Simulation summary

We ran harmonic transition-state theory on rev-vdW-DF2 on the loss of one H atom from adsorbed CH3CH2CH2C to the Ru(0001) surface, leaving CH3CH2CHC* and H* (remark: this method missed its lab check on barriers) and found that its log10 k_fwd (s⁻¹) at 200 °C is 10.7, its log10 k_fwd (s⁻¹) at 300 °C is 11.1, its log10 k_fwd (s⁻¹) at 400 °C is 11.4 and its log10 kb (s⁻¹ per site, unit coverages) at 300 °C is 7.9.